Compound; System; Method; Result
AlCl3 adsorbate on an AlN(10-10) slab whose top Al each carry one F and whose top N each carry one H; adsorbed without dissociation, 1.08/nm²; r2SCAN+rVV10; "net Bader charge on the adsorbate 0.06 e; vacuum level shift on adsorption 0.70 eV"
SiHN(CH3)2 adsorbed on Si-terminated IrSi(011) (axes b < a < c); -; rev-vdW-DF2; "net Bader charge on the adsorbate 0.52 e; work function change on adsorption (one adsorbate per 1.57 nm²) -0.69 eV; highest harmonic wavenumber of the adsorbate 3018 cm-1"